DFT results

Crystal & Symmetry & Functional & Bulk modulus [GPa] \\
\hline
orthorhombic Hf$_2$Si$_3$S & Cmcm & DFT (r2SCAN) & 140 \\